r2SCAN+rVV10 predicts that PbSnTe2 (Amm2) has a formation energy of -0.4 eV per atom.
SevenNet-0 (machine-learned potential) predicts that Ta2MoWCo8 (P-4m2) has a lowest optical phonon at the zone centre (negative if imaginary) of 62.20 cm⁻¹.
MACE-MPA-0 (machine-learned potential) predicts that Mg2TiPb (P4/mmm) has a lowest optical phonon at the zone centre (negative if imaginary) of 123.0 cm⁻¹.
PBEsol gives SrCa2Te3 (P-3m1) an elastic constant C13 of 27.38 GPa, an elastic constant C33 of 61.94 GPa, an elastic constant C44 of 31.74 GPa, a median energy of the optical transitions of 4.667 eV, a Poisson's ratio (Hill average) of 0.244 and a longitudinal speed of sound in a polycrystal of 3.902 km/s.
vdW-DF-cx predicts that Ru2CuAl6 (C2/m) (uniaxial strain ∥ [100]: -1.2%) has a volume of 14 Å³ per atom.
MS2 predicts that SbScO3 (R3m) has a computed band gap of 3.6 eV.
PET-OMat-S (machine-learned potential) predicts that Pd6AgAuZn4 (I4/mmm) has a volume of 15 Å³ per atom.
r2SCAN predicts that SrIr2O6 (P-31m) (uniaxial strain ∥ [0001]: +2.25%) has a lattice constant a of 5.285 Å, a lattice constant c of 5.317 Å, a density of 7.335 g/cm³, a mean distance to the nearest neighbour of 2.032 Å, a shortest distance from O to its first shell of neighbours of 1.967 Å and a longest distance from O to its first shell of neighbours of 1.967 Å.
WC predicts that Sr4IrAg3 (R-3m) has a computed band gap of 0.0 eV.
SevenNet-0+D3(BJ) (machine-learned potential) predicts that Ba2MgSe2F2 (P-4m2) (lattice fixed to that of Ba2CdSe2F2) has a bulk modulus of 45 GPa.
WC gives RuNi5Si6 (Pmm2) a density of states within about 0.4 eV of the Fermi level of 0.284 states/eV per atom.
optPBE-vdW gives Sr4CaZn (P4/mmm) a density of states within about 0.2 eV of the Fermi level of 1.177 states/eV per atom.
LDA predicts that Hf3Ni3Ge2Si (P-62m) (lattice fixed to that of Hf3Ti3Ge2Si) has a density of states within about 0.2 eV of the Fermi level of 0.448 states/eV per atom.
v2-sregTM gives Y3RuGa3Ge2 (P-62m) a computed band gap of 0.0 eV.
PBEsol+DMFT predicts that Hf2VS6 (R-3) (+3% (0001) biaxial strain) has a largest lasting moment of a d shell in the paramagnet of 1.148 μB, a largest instantaneous moment of a d shell of 1.930 μB and a mass enhancement of the quasiparticles of 2.130.
HSE06 predicts that Hf2Zr2C3O (R-3m) has a density of states within about 0.2 eV of the Fermi level of 0.238 states/eV per atom.
SevenNet-l3i5 (machine-learned potential) predicts that KPbGeO3F (P-6m2) has a volume of 20 Å³ per atom.
MS0 predicts that MgV3N (Pm-3m) has a formation energy of -0.3 eV per atom.
SCAN+rVV10 predicts that SrZnSi (P-6m2) has a density of states within about 0.2 eV of the Fermi level of 0.342 states/eV per atom and a mean Fermi velocity of 4.364 10⁵ m/s.
r2SCAN+D3(BJ) predicts that CaRuAs (P4/nmm) has a formation energy of -0.8 eV per atom.
MACE-MPA-0 (machine-learned potential) gives Na2GaI3 (C2/c) a transverse speed of sound in a polycrystal of 1.407 km/s and an elastic Debye temperature of 141.8 K.
LDA predicts that strontium hexafluorogermanate (R-3) (remark: doubtful: it relaxed to a cell whose proportions differ from the given one's by over 8%) has an elastic Debye temperature of 237.1 K.
LDA predicts that Ta3NbW2C3 (P3m1) (P3m1 order with 25% unlike pairs) (remark: doubtful: it includes the strain energy of another functional's geometry) has an energy relative to the P3m1 order with 0% unlike pairs of -16.23 meV/atom.
SOGGA predicts that CeNi3B2 (P6/mmm) has a formation energy of -0.4 eV per atom.
HSE06 gives TaMnSe5 (P21/m) (+1.5% strain along [010], no Poisson relaxation) (remark: not the ground state) a magnetic moment of 0.6 μB per atom.
When SrO (Fm-3m) is measured, the longitudinal speed of sound is 5.761 km/s (240 K, Hill average of single-crystal elastic constants). When SrO (cubic, Fm-3m) is measured, the Poisson's ratio is 0.21 (polycrystal, 293 K). HSE06 predicts that zinc-blende strontium oxide (F-43m) (remark: doubtful) has a Poisson's ratio (Hill average) of 0.386 and a longitudinal speed of sound in a polycrystal of 4.701 km/s.
PET-OMAD-S (machine-learned potential) gives SrCaY4O8 (Amm2) (-2.4% biaxial strain in the (001) plane) a volume of 14 Å³ per atom.
Stillinger-Weber (force field) gives Cd3ZnSeTe3 (P3m1) a lowest optical phonon at the zone centre (negative if imaginary) of 38.13 cm⁻¹.
WC gives TiV2Ga3 (Cmmm) a density of states within about 0.2 eV of the Fermi level of 0.536 states/eV per atom.
DSH gives Li8TeSe3O16 (P2) a computed band gap of 6.1 eV.
PBEsol gives Sr2HgGe (Pm-3m) (remark: doubtful: two programs disagree under PBEsol) a refractive index at 193 nm of 0.903.
HSE06+D3(BJ) predicts that TaSn4S6Se4 (P3m1) has a density of states within about 0.4 eV of the Fermi level of 0.123 states/eV per atom.